Computed values

We ran PBEsol on an Al-for-Ga substitution (Al_Ga) (site 2 of 2) in monoclinic Sc5Ga3 in C2/m, no. 12 (1 out of 12) and found that its ΔE_sub is 0.66 eV.
When a Ge-for-Cu substitution (Ge_Cu) in cubic Au3Cu in Pm-3m, no. 221 (1 out of 8) is calculated with PBEsol, the ΔE_sub is 0.50 eV.
When a Cd-for-Ca substitution (Cd_Ca) in tetragonal SrCaRh2Ge2 in P4mm, no. 99 (1 out of 4) is calculated with PET-OMAD-S (machine-learned potential), the ΔE_sub is 1.12 eV.
When a Rh-for-Zr substitution (Rh_Zr) in cubic perovskite BaZrO3 (1 out of 7) is calculated with PBEsol (remark: doubtful: two programs disagree under PBEsol), the ΔE_sub is 8.28 eV.
We ran MACE-MPA-0 (machine-learned potential) on a Ga-for-In substitution (Ga_In) (6-fold site) in monoclinic LaPdIn4 in P21/m, no. 11 (1 out of 16) and found that its ΔE_sub is 0.13 eV.
We ran PBEsol on Ti substituting for Ru in RuB2 in Pmmn (1 in 8) and found that its ΔE_sub is -0.87 eV.
We ran HSE06 on Sn substituting for Si in Sr2SiO4 in Fddd (1 in 6) and found that its ΔE_sub is 5.39 eV.
We ran PET-OMat-S+D3(BJ) (machine-learned potential) on Se substituting for S (site 4 of 4) in TaS4 in C2/c (1 in 32) and found that its ΔE_sub is 0.30 eV.
We ran r²SCAN+rVV10 on an Au-for-Cu substitution (Au_Cu) (site 4 of 4) in monoclinic Mo3Cu4Al4 in Cm, no. 8 (1 out of 12) and found that its ΔE_sub is 0.12 eV.
We ran WC on a Ti-for-vanadium substitution (Ti_V) in sulvanite-type Cu3VTe4 (1 out of 4) (remark: doubtful: it includes the strain energy of another functional's geometry) and found that its ΔE_sub is -0.89 eV.
When a Ga-for-Si substitution (Ga_Si) in tetragonal Sr5Ge2Si in I4/mcm, no. 140 (1 out of 4) is calculated with r2SCAN, the ΔE_sub is 0.39 eV.
When Pt substituting for Ir in fcc Ir in Fm-3m (1 in 27) is calculated with LDA (remark: doubtful: it includes the strain energy of another functional's geometry), the ΔE_sub is 0.29 eV.
When a Ti-for-Sc substitution (Ti_Sc) in tetragonal ScHf2Pt2 in P4/mbm, no. 127 (1 out of 6) is calculated with PBEsol, the ΔE_sub is 0.51 eV.
We ran mBEEF on a H-for-O substitution (H_O) (6-fold site) in trigonal Ba3SrNb2O9 in P-3m1, no. 164 (1 out of 18) (remark: doubtful: it includes the strain energy of another functional's geometry) and found that its ΔE_sub is 5.27 eV.
We ran PBEsol on a Pb-for-Ag substitution (Pb_Ag) in rhombohedral Y3Ag3SnSe8 in R-3m, no. 166 (1 out of 6) and found that its ΔE_sub is -0.89 eV.
When a Pt-for-Ni substitution (Pt_Ni) in rhombohedral SrNiCuZn in R3m, no. 160 (1 out of 8) is calculated with MACE-MPA-0 (machine-learned potential), the ΔE_sub is -1.22 eV.